formula & symmetry & system & theory & remark & result \\
\hline
single Sn adatom on a free-standing pristine 1H-MoS$_{2}$ monolayer & - & where the adatom comes to rest & r²SCAN+rVV10 & - & net atomic charge of Sn from Bader analysis 0.36 e; Sn magnetic moment (Hirshfeld) 1.28 μB; net spin magnetization 2 μB; minimum Sn–S separation 2.52 Å \\
carborundum & P6$_{3}$mc & one Sn atom replacing Si at a (6,2) stacking fault (double Shockley type) on the (0001) plane, 4H polytype, Zhdanov notation read towards the Si face, charge state 0 & r²SCAN (VASP) & - & Bader charge of Sn at the site nearest the fault plane 1.5 e; minimum Sn–C separation for the site nearest the fault plane 2.086 Å; distance of the Sn atom from its nominal position when occupying the site nearest the fault plane 0.00 Å; tin Bader net charge away from the fault (bulk-like site) 1.5 e; distance from Sn to its nearest C neighbor in the bulk-like region far from the fault 2.088 Å; off-center displacement of Sn far from the fault 0.01 Å \\
indium monoarsenide & F$\bar{4}$3m & Sn substituting for In at the (110) antiphase boundary, after a lateral shift from the ideal structure, charge state +1 & r²SCAN & - & Bader charge of Sn at the site nearest the fault plane 0.56 e; d$_{min}$(Sn–X) at the site nearest the fault plane, X = any neighboring atom 2.635 Å; tin Bader net charge away from the fault (bulk-like site) 0.84 e; d$_{NN}$(Sn) far from the fault 2.642 Å \\
clean (110) face of SnO$_{2}$ in the rutile structure & - & surface Sn atom (bonded to 5 O, and to Cl of the adsorbate; 1.3 Å below the adsorbate-free surface's top heavy atom) beside the adsorbed product of the step HfCl4 → HfCl3* + Cl*, adsorbed at an areal density of 0.78/nm² & r²SCAN on r²SCAN+rVV10 geometries & the product may have lower forms & Sn Bader charge (ground state) 2.47 e; Bader charge of Sn with the core hole (hole charge included) 2.74 e \\
germanium & Fd$\bar{3}$m & Sn_Ge at the (111) intrinsic stacking fault, net charge 0 e & r²SCAN (VASP) & - & Bader charge of Sn at the site nearest the fault plane 0.3 e; minimum Sn–Ge separation for the site nearest the fault plane 2.596 Å; distance of the Sn atom from its nominal position when occupying the site nearest the fault plane 0.01 Å; tin Bader net charge away from the fault (bulk-like site) 0.3 e; distance from Sn to its nearest Ge neighbor in the bulk-like region far from the fault 2.591 Å; off-center displacement of Sn far from the fault 0.00 Å \\
additional tin atom in the amorphous Cu$_{50}$Ta$_{50}$ matrix & - & initially placed in the largest voids and relaxed, averaged over sites & r²SCAN & a learned potential made the glass & q$_{Bader}$(Sn) at the energy minimum -0.31 e; atomic volume of Sn at its relaxed site from Bader analysis 19.4 Å³; magnetic moment of Sn at rest 0.0 μB; distance from Sn to its nearest neighbor at rest 2.59 Å \\
cobalt metal & P6$_{3}$/mmc & (0001) cleavage through a layer of substitutional Sn on Co sites, 4.78 Sn atoms/nm² (1 per 4 primitive surface cells), charge-neutral supercell, cleaved between atomic layers 1.98 Å apart, Sn on the relaxed cleavage surface & PBEsol & - & q$_{Bader}$(Sn) 0.29 e; nearest Sn–Co separation 2.579 Å; z(Sn) − z(topmost host atom) 0.78 Å; magnetic moment on the Sn atom 0.07 μB \\
alpha-tin(II) oxide & - & H-H pair ($\mathrm{H_{i}}$–$\mathrm{H_{i}}$), charge 0, atom: Sn with 4 O at 2.20 Å, 2.3 Å from the defect & r²SCAN & - & net Bader charge on Sn in the ground state 1.38 e; change in Sn Bader charge relative to the perfect crystal 0.06 e \\
aluminum monophosphide & F$\bar{4}$3m & Sn_Al at the (111) intrinsic stacking fault, net charge +1 e & r²SCAN (VASP) & - & Bader charge of Sn at the site nearest the fault plane 1.0 e; minimum Sn–P separation for the site nearest the fault plane 2.503 Å; distance of the Sn atom from its nominal position when occupying the site nearest the fault plane 0.01 Å; tin Bader net charge away from the fault (bulk-like site) 1.0 e; distance from Sn to its nearest P neighbor in the bulk-like region far from the fault 2.502 Å; off-center displacement of Sn far from the fault 0.00 Å \\
adsorbate-free Mo (110) facet & - & Sn atom (in C4H12N2Sn; bonded to 2 N, and to 4 Mo of the surface) of reacted Sn(NMe2)4 (split into C4H12N2Sn (on Mo) and 2 × C2H6N (on Mo)), adsorbed at an areal density of 0.89/nm² & r²SCAN on r²SCAN+rVV10 geometries & other products may be lower & Sn Bader charge (ground state) 0.74 e; Bader charge of Sn with the core hole (hole charge included) 0.65 e; Bader electrons gained by the adsorbate upon core-hole creation (overestimates the charge transfer) 1.04 \\
Sn single atom + V_S(top) in free-standing 1T-SnS$_{2}$ monolayer & - & adsorption geometry, approach from the underside & r²SCAN+rVV10 & - & net atomic charge of Sn from Bader analysis 1.08 e; Sn magnetic moment (Hirshfeld) 0.00 μB; net spin magnetization 0 μB; minimum Sn–S separation 2.51 Å \\
gallium monoarsenide & F$\bar{4}$3m & Sn_As at the (111) intrinsic stacking fault, net charge -1 e & r²SCAN (VASP) & - & Bader charge of Sn at the site nearest the fault plane -0.1 e; minimum Sn–Ga separation for the site nearest the fault plane 2.535 Å; distance of the Sn atom from its nominal position when occupying the site nearest the fault plane 0.01 Å; tin Bader net charge away from the fault (bulk-like site) -0.1 e; distance from Sn to its nearest Ga neighbor in the bulk-like region far from the fault 2.530 Å; off-center displacement of Sn far from the fault 0.00 Å \\
nickel monoaluminide & Pm$\bar{3}$m & Sn dopant on a Ni site ($\mathrm{Sn_{Ni}}$) & r²SCAN & - & q$_{Bader}$(Sn) -1.26 e; magnetic moment on the Sn atom 0.0 μB; defect relaxation volume 14.9 Å³; nearest Sn–Al separation 2.67 Å; nearest Sn–Ni separation 2.83 Å \\
one Sn atom on free-standing monolayer graphene with a pore from four removed atoms (one C and its three nearest neighbours) edged by 6 atoms each bearing one H & - & where the adatom comes to rest & r²SCAN+rVV10 & - & net atomic charge of Sn from Bader analysis 0.95 e; Sn magnetic moment (Hirshfeld) 0.00 μB; net spin magnetization 0 μB; minimum Sn–C separation 2.30 Å \\
indium mononitride & P6$_{3}$mc & Sn substituting for N at an IDB*-type inversion domain boundary on (10$\bar{1}$0), net charge -1 e & r²SCAN & - & Bader charge of Sn at the site nearest the fault plane -0.63 e; d$_{min}$(Sn–X) at the site nearest the fault plane, X = any neighboring atom 2.577 Å; tin Bader net charge away from the fault (bulk-like site) -0.57 e; d$_{NN}$(Sn) far from the fault 2.587 Å \\
Ir(111)-(2×2) with 0.25 ML of O in fcc sites & - & Sn atom (bonded to 4 N, and to O and Ir of the surface) of intact adsorbed Sn(NMe2)4, adsorbed at an areal density of 0.98/nm² & r²SCAN on r²SCAN+rVV10 geometries & partly dissociated, with a bond stretched by over 18% & Sn Bader charge (ground state) 1.90 e; Bader charge of Sn with the core hole (hole charge included) 1.95 e; Bader electrons gained by the adsorbate upon core-hole creation (overestimates the charge transfer) 0.90 \\